transition-state theory on r2SCAN+rVV10 predicts that the reaction MoO2(acac)2 → MoO2(acac)* + acac* (MoO2(acac)2 = bis(acetylacetonato)dioxomolybdenum) on bare TiN(100) (1.78 nm² cell, gas at 10 Pa) (remark: this method missed its lab check on sticking probabilities; a higher saddle may lie on the way; crowded by its periodic images; the adsorbed molecule has a nearly broken bond; the saddle may be that of another motion) has a log10 of the prefactor of the reaction from the adsorbed state in s⁻¹ (250 °C) of 13.6 and a log10 of the rate constant of the reaction from the adsorbed state in s⁻¹ (250 °C) of 4.4. ωB97M-V//r2SCAN+rVV10 predicts that the reaction [C3H4F3S]* + HfCl4 → Cl* + [C3H4F3S]HfCl3 at a full inhibitor layer of CF3C2H4SH (bound by CF3C2H4SH + OH* → C3H4SF3* + H2O; 3.3 per nm²) on amorphous HfO2 with 6.7 OH/nm² (1.19 nm² periodic slab model) (remark: not checked against measurements; in the adsorbed product the ligand only bridges to the surface; one patch of a glass that a learned potential made) has a reaction energy (from the separated reactants to the adsorbed products) of -1.28 eV. transition-state theory on r2SCAN+rVV10 gives (2,4-dimethylpentadienyl)(ethylcyclopentadienyl)ruthenium adsorbed on a full inhibitor layer of butanethiol (bound by BuSH → C4H9S* + ½ H2; 6.1 per nm²), less one molecule per cell, on clean Cu(111) surface (surface cell area 1.48 nm², p = 10 Pa) (remark: not checked against measurements; with estimated vibrations) a log10 of the equilibrium fractional coverage by the intact molecule, ignoring reactions (250 °C) of -9.7. optB88-vdW//r2SCAN+rVV10 predicts that the reaction [C4H9S]* + MoO2Cl2 → Cl* + [C4H9S]MoO2Cl* at a full inhibitor layer of butanethiol (bound by BuSH → C4H9S* + ½ H2; 6.1 per nm²) on clean W(110) surface (1.48 nm² periodic slab model) (remark: not checked against measurements) has a reaction energy (from the separated reactants to the adsorbed products) of -0.59 eV and a reaction energy (from the separated reactants to the separated products) of 2.46 eV. transition-state theory on rev-vdW-DF2//r2SCAN+rVV10 gives the reaction O-H* + Ir(MeCp)(chd) → O-Ir(chd)* + MeCpH (Ir(MeCp)(chd) = (1,3-cyclohexadiene)(methylcyclopentadienyl)iridium) at a full inhibitor layer of (dimethylamino)trimethylsilane (bound by SiMe3(NMe2) + H* → SiC3H9* + C2H7N; 2.8 per nm²) on amorphous SiO2 with 4.1 OH per nm² (1.45 nm² cell, gas at 10 Pa) (remark: not checked against measurements; from a constrained structure, not a true saddle; one patch of a glass that a learned potential made; the final products' energy is unknown; the slab has a lower form; with estimated vibrations) a log10 of the net rate per site in s⁻¹, ignoring competing reactions (150 °C) of -43.0, a log10 of the net rate per site in s⁻¹, ignoring competing reactions (250 °C) of -35.0 and a log10 of the net rate per site in s⁻¹, ignoring competing reactions (350 °C) of -29.5. rev-vdW-DF2//r2SCAN+rVV10 gives the reaction [C6H6N]* + Al(iBu)3 → iBu* + [C6H6N]Al(iBu)2* (Al(iBu)3 = triisobutylaluminium) at a full inhibitor layer of aniline (bound by aniline → C6H6N* + ½ H2; 1.9 per nm²) on bare Ru(0001) (1.57 nm² cell) (remark: not checked against measurements) a reaction energy (from the separated reactants to the adsorbed products) of -1.10 eV.